| crystal | case | theory | remark | optical (vertical) transition level ε_opt(0→-1) with respect to the valence band maximum of amorphous In3GaZn2O8 [eV] | E_relax after vertical transition (0 → -1) [eV] | optical (vertical) transition level ε_opt(-1→0) with respect to the valence band maximum of amorphous In3GaZn2O8 [eV] | E_relax after vertical transition (-1 → 0) [eV] | configuration-coordinate difference ΔQ between the 0 and -1 charge states [amu^½ Å] |
|---|---|---|---|---|---|---|---|---|
| Ga_Hf near the a-HfO2/a-In3GaZn2O8 interface | 1.9 Å into the amorphous HfO2 from interface 1, at a site bonded to 8 O | HSE06 hybrid DFT | one site in one model; a metastable level; this method missed its lab check | 2.52 | 1.67 | -0.33 | 1.18 | 5.3 |